DFT results

We ran HSE06 on r2SCAN geometries on an O atom (bonded to 2 In and 1 Ga; 2.71 Å from the defect) at an O vacancy (charge 0; the missing O was bonded to 2 In and 1 Ga; nearest metals In at 1.5 Å, Ga at 1.9 Å, Zn at 3.0 Å, In at 3.1 Å and Ga at 3.4 Å) in amorphous InGaZnO4 of low density (4.75 g/cm³) (remark: such values missed their lab check; a learned potential made the glass; includes a lasting rearrangement of the glass) and found that its quadrupole coupling C_Q of ¹⁷O is 3.93 MHz.